HSE06+SOC predicts that conduction electrons in Rb$_2$O$_2$H$_2$SeCl$_4$ (Cmc2$_1$, No. 36) has a Seebeck coefficient at 300 K and a carrier concentration of 1e+18 cm⁻³ of -625 μV/K, a Seebeck coefficient at 300 K and a carrier concentration of 1e+19 cm⁻³ of -428 μV/K, a Seebeck coefficient at 300 K and a carrier concentration of 1e+20 cm⁻³ of -236 μV/K and a Seebeck coefficient at 300 K and a carrier concentration of 1e+21 cm⁻³ of -80 μV/K.